Q: What does LAK + Landauer transport give for the fcc-Rh(111)/C11b-MoSi2(110) interface (from bottom to top, 3:1 cell coincidence, strain no more than 1.6%, close-packed rows aligned) (remark: the same calculation in r2SCAN missed its lab check on sharp joins of pure metals; an idealized interface; sensitive to the cell, as the crystal has few channels)?
A: The RA product is 13.8 fΩ m², the average reflection probability R for electrons incident from the lower Rh side is 97.6 %, the R̄ for electrons incident from the upper MoSi2 is 49.6 % and the ballistic Landauer conductance per unit area is 0.05338 ×10¹⁵ S/m².

Q: What does r²SCAN give for molybdenum (space group Im-3m) ([111] tensile deformation with full transverse and shear relaxation)?
A: The volumetric strain at a tensile strain of 15% is 5.4 %, the volumetric strain at a tensile strain of 17.5% is 6.5 % and the volumetric strain at a tensile strain of 20% is 7.4 %.